{"compound": "3C-SiC (space group F-43m) doped with 1.5×10²¹ cm⁻³ Zn occupying 3.12% of the Si sites", "system": "neutral dopants on a regular lattice, r2SCAN cell of the dopant-free crystal, SOC off", "method": "LAK on r2SCAN geometries", "remark": "not checked against measurements; its carriers are neither clearly free nor bound; the valence band edge is ill-defined", "doping-induced valence-band-edge shift ΔEv for the lowest split component (minority spin) [eV]": -0.252, "spectral weight of the lowest VBM-derived level (minority spin) [%]": 59, "doping-induced energy shift of the second-lowest VBM sublevel, minority spin [eV]": 0.655, "spectral weight of the second-lowest minority-spin level derived from the valence-band edge [%]": 38}
{"compound": "Zn2SnO4 (P4122), with 6.25% of Zn replaced by Ta (1.5 × 10^21 cm^-3)", "system": "neutral dopants periodically arranged on sites of symmetry 1 with 6-fold oxygen coordination, undoped lattice constants from r2SCAN, SOC omitted", "method": "HSE06 on r2SCAN geometries", "remark": "not checked against measurements", "doping-induced shift of the lowest level of the split valence band edge (majority spin) [eV]": -0.101, "spectral weight of the lowest level of the split valence band edge (majority spin) [%]": 17, "dopant-induced shift ΔE of the second-lowest sublevel of the majority-spin valence-band edge [eV]": -0.027, "spectral weight of the next-to-lowest majority-spin level formed by the splitting of the top of the valence band [%]": 45}
{"compound": "cubic SrTiO3 (Pm-3m) with Mo on 6.25% of the Ti sites (1.0×10²¹ cm⁻³)", "system": "periodic array of neutral dopants, at the undoped r2SCAN lattice, site symmetry m-3m, no spin-orbit coupling", "method": "DFT-r2SCAN", "remark": "not checked against measurements; another form is close in energy, and other methods may prefer it; its carriers are neither clearly free nor bound", "doping-induced shift of the lowest level of the split valence band edge (majority spin) [eV]": -0.157, "spectral weight of the lowest level of the split valence band edge (majority spin) [%]": 8, "dopant-induced shift ΔE of the second-lowest sublevel of the majority-spin valence-band edge [eV]": -0.047, "spectral weight of the next-to-lowest majority-spin level formed by the splitting of the top of the valence band [%]": 91}
{"compound": "AlAs (F-43m) with Ge replacing 3.12% of the As atoms (6.8×10²⁰ cm⁻³)", "system": "neutral dopants on a regular lattice, r2SCAN cell of the dopant-free crystal, SOC off", "method": "DFT-r2SCAN", "remark": "not checked against measurements", "dopant-induced energy shift of the lowest-lying state split from the valence-band edge [eV]": -0.379, "spectral weight (SW) of the lowest of the levels split from the top of the valence band [%]": 19, "shift caused by doping in the second lowest of the levels split from the top of the valence band [eV]": 0.186, "VBM spectral weight (second split component from the bottom) [%]": 81}
{"compound": "Zn-doped Si (Fd-3m, 7.7×10²⁰ cm⁻³, 1.56 at.% substitutional Zn)", "system": "neutral dopants on a regular lattice, r2SCAN cell of the dopant-free crystal, SOC off", "method": "TASK on r2SCAN geometries", "remark": "not checked against measurements", "dopant-induced energy shift of the lowest-lying state split from the valence-band edge [eV]": -0.598, "spectral weight (SW) of the lowest of the levels split from the top of the valence band [%]": 21, "shift caused by doping in the second lowest of the levels split from the top of the valence band [eV]": 0.335, "VBM spectral weight (second split component from the bottom) [%]": 77}
{"compound": "rhenium-doped 2H-MoTe2 (P63/mmc) at a doping level of 4.1×10²⁰ atoms/cm³ (3.12% Mo-site substitution)", "system": "bulk, neutral dopants in a periodic supercell, pristine r2SCAN+rVV10 lattice constants, C2v site symmetry, SOC neglected", "method": "LAK on r2SCAN+rVV10 geometries", "remark": "not checked against measurements; another form is close in energy, and other methods may prefer it", "doping-induced valence-band-edge shift ΔEv for the lowest split component (minority spin) [eV]": -0.158, "spectral weight of the lowest VBM-derived level (minority spin) [%]": 12, "doping-induced energy shift of the second-lowest VBM sublevel, minority spin [eV]": 0.015, "spectral weight of the second-lowest minority-spin level derived from the valence-band edge [%]": 87}
{"compound": "N-doped diamond (Fd-3m) with [N] = 5.5×10²¹ cm⁻³ (3.12 at.% on C sites)", "system": "without spin-orbit coupling, r2SCAN cell size and shape kept as before doping, periodically spaced neutral dopants, local point group 3m", "method": "TASK on r2SCAN geometries", "remark": "not checked against measurements", "doping-induced valence-band-edge shift ΔEv for the lowest split component (minority spin) [eV]": -0.207, "spectral weight of the lowest VBM-derived level (minority spin) [%]": 65, "doping-induced energy shift of the second-lowest VBM sublevel, minority spin [eV]": 0.283, "spectral weight of the second-lowest minority-spin level derived from the valence-band edge [%]": 29}
{"compound": "3C-SiC (space group F-43m) doped with 1.5×10²¹ cm⁻³ Mn occupying 3.12% of the C sites", "system": "neutral-dopant supercell, cell held at the pristine r2SCAN lattice, mirror-only site symmetry, spin-orbit coupling omitted", "method": "LAK on r2SCAN geometries", "remark": "not checked against measurements; another form is close in energy, and other methods may prefer it; the valence band edge is ill-defined", "doping-induced valence-band-edge shift ΔEv for the lowest split component (minority spin) [eV]": -0.337, "spectral weight of the lowest VBM-derived level (minority spin) [%]": 35, "doping-induced energy shift of the second-lowest VBM sublevel, minority spin [eV]": -0.260, "spectral weight of the second-lowest minority-spin level derived from the valence-band edge [%]": 25, "doping-induced energy shift of the third-lowest VBM-derived level, minority spin [eV]": 0.406, "minority-spin spectral-weight fraction of the third-lowest VBM-derived level [%]": 14}
{"compound": "In2O3 (Ia-3) with I on 1.04% of the O sites (4.8×10²⁰ cm⁻³)", "system": "periodic array of neutral dopants, at the undoped r2SCAN lattice, no spin-orbit coupling", "method": "TASK on r2SCAN geometries", "remark": "not checked against measurements", "dopant-induced energy shift of the lowest-lying state split from the valence-band edge [eV]": -0.029, "spectral weight (SW) of the lowest of the levels split from the top of the valence band [%]": 88, "shift caused by doping in the second lowest of the levels split from the top of the valence band [eV]": 0.070, "VBM spectral weight (second split component from the bottom) [%]": 7}
{"compound": "R3m InGaZnO4 with 25% of the Zn atoms replaced by Sn (3.1×10²¹ cm⁻³)", "system": "Ga and Zn on separate crystal planes, periodically arranged neutral dopants, cell fixed to the undoped r2SCAN one, site point group m, spin-orbit interaction omitted", "method": "LAK on r2SCAN geometries", "remark": "not checked against measurements; the host is distorted throughout the cell; another form is close in energy, and other methods may prefer it", "dopant-induced energy shift of the lowest-lying state split from the valence-band edge [eV]": -0.724, "spectral weight (SW) of the lowest of the levels split from the top of the valence band [%]": 8, "shift caused by doping in the second lowest of the levels split from the top of the valence band [eV]": -0.403, "VBM spectral weight (second split component from the bottom) [%]": 30, "ΔE on doping of the third-lowest level into which the VB edge splits [eV]": -0.237, "third-lowest split VB-edge level spectral weight [%]": 24}
{"compound": "BAs (F-43m) with O on 1.56% of the As sites (5.7×10²⁰ cm⁻³)", "system": "periodic array of neutral dopants, at the undoped r2SCAN lattice, site symmetry mm2, no spin-orbit coupling", "method": "DFT-r2SCAN", "remark": "not checked against measurements; another form is close in energy, and other methods may prefer it", "doping-induced shift of the lowest level of the split valence band edge (majority spin) [eV]": -0.085, "spectral weight of the lowest level of the split valence band edge (majority spin) [%]": 57, "dopant-induced shift ΔE of the second-lowest sublevel of the majority-spin valence-band edge [eV]": 0.086, "spectral weight of the next-to-lowest majority-spin level formed by the splitting of the top of the valence band [%]": 26}
{"compound": "2H-WSe2 (P63/mmc) with Si on 2.08% of the Se sites (6.7×10²⁰ cm⁻³)", "system": "bulk layered crystal, periodic array of neutral dopants, at the undoped r2SCAN+rVV10 lattice, no spin-orbit coupling", "method": "r2SCAN on r2SCAN+rVV10 geometries", "remark": "not checked against measurements", "dopant-induced energy shift of the lowest-lying state split from the valence-band edge [eV]": -0.070, "spectral weight (SW) of the lowest of the levels split from the top of the valence band [%]": 87, "shift caused by doping in the second lowest of the levels split from the top of the valence band [eV]": 0.783, "VBM spectral weight (second split component from the bottom) [%]": 12}
{"compound": "HfS2 (P-3m1) with P on 5.56% of the S sites (1.7×10²¹ cm⁻³)", "system": "layered bulk, neutral dopants in a periodic supercell, undoped r2SCAN+rVV10 lattice parameters, without SOC", "method": "TASK on r2SCAN+rVV10 geometries", "remark": "not checked against measurements", "doping-induced valence-band-edge shift ΔEv for the lowest split component (minority spin) [eV]": -0.243, "spectral weight of the lowest VBM-derived level (minority spin) [%]": 40, "doping-induced energy shift of the second-lowest VBM sublevel, minority spin [eV]": 0.571, "spectral weight of the second-lowest minority-spin level derived from the valence-band edge [%]": 50}
{"compound": "In-doped Si3Ge (P-4m2, 0.521% of Si sites substituted, 1.9×10²⁰ cm⁻³)", "system": "ordered alloy, neutral dopants (periodic supercell), site neighbored by 2 Si and 2 Ge, pristine r2SCAN lattice, site symmetry mm2, spin-orbit coupling excluded", "method": "DFT-r2SCAN", "remark": "not checked against measurements; another form is close in energy, and other methods may prefer it", "dopant-induced energy shift of the lowest-lying state split from the valence-band edge [eV]": -0.194, "spectral weight (SW) of the lowest of the levels split from the top of the valence band [%]": 16, "shift caused by doping in the second lowest of the levels split from the top of the valence band [eV]": 0.071, "VBM spectral weight (second split component from the bottom) [%]": 83}
{"compound": "BP (F-43m) with O on 6.25% of the P sites (2.7×10²¹ cm⁻³)", "system": "periodic array of neutral dopants, at the undoped r2SCAN lattice, site symmetry 3m, no spin-orbit coupling", "method": "DFT-r2SCAN", "remark": "not checked against measurements", "doping-induced shift of the lowest level of the split valence band edge (majority spin) [eV]": -0.408, "spectral weight of the lowest level of the split valence band edge (majority spin) [%]": 13, "dopant-induced shift ΔE of the second-lowest sublevel of the majority-spin valence-band edge [eV]": -0.251, "spectral weight of the next-to-lowest majority-spin level formed by the splitting of the top of the valence band [%]": 58, "energy shift on doping of the third-lowest valence-band-edge state, majority spin [eV]": 0.361, "majority-spin spectral weight of the third-lowest level of the split top of the valence band [%]": 15}
{"compound": "Sb-doped diamond (Fd-3m) with [Sb] = 5.5×10²¹ cm⁻³ (3.12 at.% on C sites)", "system": "neutral dopants on a regular lattice, r2SCAN cell of the dopant-free crystal, SOC off", "method": "TASK on r2SCAN geometries", "remark": "not checked against measurements", "dopant-induced energy shift of the lowest-lying state split from the valence-band edge [eV]": -2.214, "spectral weight (SW) of the lowest of the levels split from the top of the valence band [%]": 10, "shift caused by doping in the second lowest of the levels split from the top of the valence band [eV]": 0.270, "VBM spectral weight (second split component from the bottom) [%]": 82}
{"compound": "In2O3 (Ia-3) with Nb on 1.56% of the In sites (4.8×10²⁰ cm⁻³)", "system": "periodic array of neutral dopants, site beside 6 O, at the undoped r2SCAN lattice, site symmetry 2, no spin-orbit coupling", "method": "DFT-r2SCAN", "remark": "not checked against measurements", "dopant-induced energy shift of the lowest-lying state split from the valence-band edge [eV]": -0.203, "spectral weight (SW) of the lowest of the levels split from the top of the valence band [%]": 19, "shift caused by doping in the second lowest of the levels split from the top of the valence band [eV]": -0.004, "VBM spectral weight (second split component from the bottom) [%]": 76}
{"compound": "orthorhombic MgZnO2 (Pmc2₁) doped with Hf at 3.12% of the Mg sites, i.e. 6.6×10²⁰ Hf per cm³", "system": "atomically ordered alloy, neutral dopants on a regular lattice, r2SCAN cell of the dopant-free crystal, SOC off", "method": "TASK on r2SCAN geometries", "remark": "not checked against measurements", "dopant-induced energy shift of the lowest-lying state split from the valence-band edge [eV]": -0.047, "spectral weight (SW) of the lowest of the levels split from the top of the valence band [%]": 28, "shift caused by doping in the second lowest of the levels split from the top of the valence band [eV]": 0.027, "VBM spectral weight (second split component from the bottom) [%]": 57}
{"compound": "2H-WSe2 (P63/mmc) containing 2.0×10²¹ cm⁻³ substitutional O_Se defects (6.25% of Se sites)", "system": "layered bulk, neutral dopants in a periodic supercell, undoped r2SCAN+rVV10 lattice parameters, without SOC", "method": "HSE06 on r2SCAN+rVV10 geometries", "remark": "not checked against measurements", "dopant-induced energy shift of the lowest-lying state split from the valence-band edge [eV]": -0.756, "spectral weight (SW) of the lowest of the levels split from the top of the valence band [%]": 8, "shift caused by doping in the second lowest of the levels split from the top of the valence band [eV]": 0.165, "VBM spectral weight (second split component from the bottom) [%]": 86}
{"compound": "bulk GaAs (F-43m) in which Hg substitutes for 6.25% of the Ga (N_Hg = 1.4×10²¹ cm⁻³)", "system": "neutral dopants on a regular lattice, r2SCAN cell of the dopant-free crystal, SOC off", "method": "HSE06 on r2SCAN geometries", "remark": "not checked against measurements", "dopant-induced energy shift of the lowest-lying state split from the valence-band edge [eV]": -0.847, "spectral weight (SW) of the lowest of the levels split from the top of the valence band [%]": 8, "shift caused by doping in the second lowest of the levels split from the top of the valence band [eV]": 0.230, "VBM spectral weight (second split component from the bottom) [%]": 89}